Simulation summary

## Ta on W sites at the (211) twin boundary in C11b WSi2, W-site substitution at the loosest site, GB area per solute 0.85 nm²
DFT (r2SCAN) results
remark: not checked against measurements
segregation energy relative to a substitutional site in bulk WSi2 (negative = favorable segregation): -0.29 eV